At the r2SCAN+rVV10 level, antipolar orthorhombic (Pbca) Hf0.5Zr0.5O2 with Sc on 6.25% of the cation sites and compensating vacancies on 1.56% of the O sites (clamped to the polar phase's (001) plane at +3% biaxial strain, in its own lowest orientation, one quasi-random Hf15Zr15Sc2O63 cell) shows an effective coordination number of scandium of 6.2, an average bond length lav of Sc of 2.167 Å, an effective coordination number of hafnium of 6.7, an average bond length lav of Hf of 2.151 Å, an effective coordination number of zirconium of 6.6 and an average bond length lav of Zr of 2.163 Å. According to r2SCAN+rVV10, Gd,Sc-codoped m-Hf0.5Zr0.5O2 (P21/c), 3.12% Gd and 3.12% Sc per cation site, compensating V_O on 1.56% of O sites (σ = 0, single SQS configuration, Hf15Zr15GdScO63) has an effective coordination number of scandium of 5.9, an average bond length lav of Sc of 2.112 Å, an effective coordination number of oxygen of 3.4 and an average bond length lav of O of 2.135 Å. At the r2SCAN+rVV10 level, rutile TiO2 with 2 Sc_Ti and 1 V_O per 8-f.u. cell (most energetically favorable configuration examined, (101) film epitaxially constrained to the IrO2 lattice, symmetry P1) (remark: not checked against measurements) shows a Sc effective coordination number of 6, a maximum atomic displacement of Sc relative to its ideal position of 0.09 Å and a maximum atomic displacement of O relative to its ideal position of 0.20 Å. At the r2SCAN+rVV10 level, Sc-substituted m-phase HfO2 (P21/c) with a Sc cation fraction of 12.5% and a compensating O-vacancy fraction of 3.12% (σ = 0, single SQS configuration, Hf28Sc4O62) shows an effective coordination number of scandium of 6.1, an average bond length lav of Sc of 2.120 Å, an effective coordination number of hafnium of 6.6, an average bond length lav of Hf of 2.119 Å, an effective coordination number of oxygen of 3.4 and an average bond length lav of O of 2.120 Å. According to r2SCAN+rVV10, Sc-substituted m-phase ZrO2 (P21/c) with a Sc cation fraction of 6.25% and a compensating O-vacancy fraction of 1.56% (in-plane lattice fixed to the polar phase's (111) plane at +1% biaxial strain, most stable orientation of this phase, one Zr30Sc2O63 special quasirandom structure) has an effective coordination number of scandium of 6.1, an average bond length lav of Sc of 2.123 Å, an effective coordination number of zirconium of 6.6, an average bond length lav of Zr of 2.133 Å, an effective coordination number of oxygen of 3.4 and an average bond length lav of O of 2.129 Å. According to r2SCAN+rVV10, SrTiO3 (perovskite, 8 f.u.) with Sc-for-Ti substitution (×2) and O vacancy (×1) (lowest-energy configuration found, zero stress, space group P1) (remark: not checked against measurements) has a Sc effective coordination number of 5.9, a maximum atomic displacement of Sc relative to its ideal position of 0.09 Å, a mean distance between titanium and its coordinating neighbours of 1.927 Å, a minimum bond length around Ti of 1.839 Å, a Ti effective coordination number of 5.5 and a maximum atomic displacement of Ti relative to its ideal position of 0.18 Å. According to r2SCAN+rVV10, (Sc, F) co-doped anatase TiO2 (1 Sc_Ti + 1 F_O in 8 f.u.) (lowest arrangement found, stress-free, space group Cmm2) (remark: not checked against measurements) has a Sc effective coordination number of 5.8, a maximum atomic displacement of Sc relative to its ideal position of 0.04 Å, a maximum atomic displacement of O relative to its ideal position of 0.21 Å and a maximum atomic displacement of F relative to its ideal position of 0.34 Å. At the r2SCAN+rVV10 level, Sc/W co-doped tetragonal Hf0.5Zr0.5O2 (P42/nmc) with 6.25% Sc and 3.12% W on the cation sites (σ = 0, single SQS configuration, Zr15Hf14Sc2WO64) shows an effective coordination number of scandium of 6.4, an average bond length lav of Sc of 2.157 Å, an effective coordination number of hafnium of 6.5, an average bond length lav of Hf of 2.135 Å, an effective coordination number of zirconium of 6.7 and an average bond length lav of Zr of 2.153 Å. According to r2SCAN+rVV10, non-polar orthorhombic (Pbcn) Hf0.5Zr0.5O2 with Sc on 6.25% of the cation sites and Ta on 6.25% of the cation sites (stress-free, one quasi-random Hf14Zr14Sc2Ta2O64 cell) has an effective coordination number of scandium of 5.9, an average bond length lav of Sc of 2.107 Å, an effective coordination number of hafnium of 5.8, an average bond length lav of Hf of 2.079 Å, an effective coordination number of zirconium of 5.8 and an average bond length lav of Zr of 2.094 Å. At the r2SCAN+rVV10 level, non-polar orthorhombic (Pbcn) Hf0.5Zr0.5O2 with Sc on 6.25% of the cation sites and compensating vacancies on 1.56% of the O sites (stress-free, one quasi-random Hf15Zr15Sc2O63 cell) shows an effective coordination number of scandium of 5.4, an average bond length lav of Sc of 2.078 Å, an effective coordination number of hafnium of 5.7, an average bond length lav of Hf of 2.075 Å, an effective coordination number of zirconium of 5.8 and an average bond length lav of Zr of 2.095 Å. At the r2SCAN+rVV10 level, Gd,Sc-codoped polar orthorhombic (Pca2_1) Hf0.5Zr0.5O2 with Gd on 6.25% and Sc on 6.25% of the cation sites and compensating vacancies on 3.12% of the O sites (σ = 0, single SQS configuration, Hf14Zr14Gd2Sc2O62) (remark: the polar phase is strongly distorted) shows an effective coordination number of scandium of 6.3, an average bond length lav of Sc of 2.149 Å, an effective coordination number of oxygen of 3.4 and an average bond length lav of O of 2.143 Å. At the r2SCAN+rVV10 level, Sc-P co-doped m-HfO2 (P21/c), 9.38 cat% Sc and 9.38 cat% P (σ = 0, single SQS configuration, Hf26Sc3P3O64) shows an effective coordination number of scandium of 5.9, an average bond length lav of Sc of 2.106 Å, an effective coordination number of hafnium of 6.3, an average bond length lav of Hf of 2.108 Å, an effective coordination number of phosphorus of 4.5 and an average bond length lav of P of 1.629 Å. At the r2SCAN+rVV10 level, cation-deficient rocksalt ZnO with 4.17% Sc and 2.08% compensating vacancies on the cation sublattice (σ = 0, single SQS configuration, Zn45Sc2O48) shows an effective coordination number of scandium of 5.9, an average bond length lav of Sc of 2.112 Å, an effective coordination number of zinc of 6.0, an average bond length lav of Zn of 2.126 Å, an effective coordination number of oxygen of 5.9 and an average bond length lav of O of 2.125 Å. At the r2SCAN+rVV10 level, anatase TiO2 with 2 Sc for Ti and 1 O vacancy in 8 formula units (lowest arrangement found, stress-free, space group P1) (remark: not checked against measurements; the anatase cell is probably only metastable; the anatase cell is partly reconstructed) shows a Sc effective coordination number of 6.2, a maximum atomic displacement of Sc relative to its ideal position of 0.66 Å and a maximum atomic displacement of O relative to its ideal position of 1.34 Å. At the r2SCAN+rVV10 level, Sc-doped antipolar orthorhombic Pbca Hf0.5Zr0.5O2 with 18.8% Sc on the cation sites and 4.69% charge-compensating O vacancies on the O sites (σ = 0, single SQS configuration, Hf13Zr13Sc6O61) shows an effective coordination number of scandium of 6.2, an average bond length lav of Sc of 2.157 Å, an effective coordination number of hafnium of 6.6, an average bond length lav of Hf of 2.124 Å, an effective coordination number of zirconium of 6.6 and an average bond length lav of Zr of 2.132 Å. At the r2SCAN+rVV10 level, Sc-substituted m-phase HfO2 (P21/c) with a Sc cation fraction of 18.8% and a compensating O-vacancy fraction of 4.69% (σ = 0, single SQS configuration, Hf26Sc6O61) shows an effective coordination number of scandium of 6.0, an average bond length lav of Sc of 2.117 Å, an effective coordination number of hafnium of 6.5, an average bond length lav of Hf of 2.117 Å, an effective coordination number of oxygen of 3.4 and an average bond length lav of O of 2.118 Å. At the r2SCAN+rVV10 level, anatase TiO2 with 2 Sc for Ti and 2 Cl for O in 8 formula units (lowest arrangement found, stress-free, space group P1) (remark: not checked against measurements) shows a Sc effective coordination number of 4.1, a maximum atomic displacement of Sc relative to its ideal position of 0.98 Å, a maximum atomic displacement of Cl relative to its ideal position of 0.90 Å and a maximum atomic displacement of O relative to its ideal position of 0.98 Å. According to r2SCAN+rVV10, rutile TiO2 with 1 Sc for Ti and 1 interstitial H in 8 formula units (lowest arrangement found, stress-free, space group P1) (remark: not checked against measurements) has a Sc effective coordination number of 6, a maximum atomic displacement of Sc relative to its ideal position of 0.03 Å, a maximum atomic displacement of O relative to its ideal position of 0.22 Å, a mean distance between hydrogen and its coordinating neighbours of 0.980 Å, a minimum bond length around H of 0.980 Å and a H effective coordination number of 1. At the r2SCAN+rVV10 level, tetragonal (P42/nmc) HfO2 with Sc on 6.25% of the cation sites and compensating vacancies on 1.56% of the O sites (stress-free, one quasi-random Hf30Sc2O63 cell) shows an effective coordination number of scandium of 6.3, an average bond length lav of Sc of 2.162 Å, an effective coordination number of hafnium of 6.7, an average bond length lav of Hf of 2.140 Å, an effective coordination number of oxygen of 3.4 and an average bond length lav of O of 2.141 Å. According to r2SCAN+rVV10, TiO2 (anatase, 8 f.u.) with Ti partially replaced by 2 Sc and 2 Ta (lowest-energy configuration found, relaxed to zero stress, space group P-1) (remark: not checked against measurements) has a Sc effective coordination number of 5.9, a maximum atomic displacement of Sc relative to its ideal position of 0.07 Å, a mean distance between tantalum and its coordinating neighbours of 1.969 Å, a minimum bond length around Ta of 1.907 Å, a Ta effective coordination number of 5.8 and a maximum atomic displacement of Ta relative to its ideal position of 0.09 Å. According to r2SCAN+rVV10, t-ZrO2 (space group P42/nmc) with 6.25% Sc on cation sites, 1.56% compensating V_O and 1.56% uncompensated V_O, each per O site (σ = 0, single SQS configuration, Zr30Sc2O62) has an effective coordination number of scandium of 6.3, an average bond length lav of Sc of 2.147 Å, an effective coordination number of zirconium of 6.6, an average bond length lav of Zr of 2.155 Å, an effective coordination number of oxygen of 3.4 and an average bond length lav of O of 2.155 Å. At the r2SCAN+rVV10 level, Sc-substituted m-phase ZrO2 (P21/c) with a Sc cation fraction of 18.8% and a compensating O-vacancy fraction of 4.69% (σ = 0, single SQS configuration, Zr26Sc6O61) shows an effective coordination number of scandium of 6.0, an average bond length lav of Sc of 2.121 Å, an effective coordination number of zirconium of 6.5, an average bond length lav of Zr of 2.132 Å, an effective coordination number of oxygen of 3.4 and an average bond length lav of O of 2.131 Å. At the r2SCAN+rVV10 level, (Sc, Li) co-doped rutile TiO2 (1 Ti-site Sc and 1 interstitial Li in 8 f.u.) (lowest-energy configuration found, zero stress, space group P1) (remark: not checked against measurements) shows a Sc effective coordination number of 6, a maximum atomic displacement of Sc relative to its ideal position of 0.01 Å, a maximum atomic displacement of O relative to its ideal position of 0.23 Å, a mean distance between lithium and its coordinating neighbours of 1.937 Å, a minimum bond length around Li of 1.821 Å and a Li effective coordination number of 5. According to r2SCAN+rVV10, tetragonal P42/nmc HfO2 with Sc substituting 6.25% of the cation sites and charge-compensating vacancies on 1.56% of the O sites (in-plane lattice fixed to the polar phase's (001) plane at -2% biaxial strain, most stable orientation of this phase, one Hf30Sc2O63 special quasirandom structure) has an effective coordination number of scandium of 6.6, an average bond length lav of Sc of 2.156 Å, an effective coordination number of hafnium of 6.9, an average bond length lav of Hf of 2.133 Å, an effective coordination number of oxygen of 3.5 and an average bond length lav of O of 2.134 Å.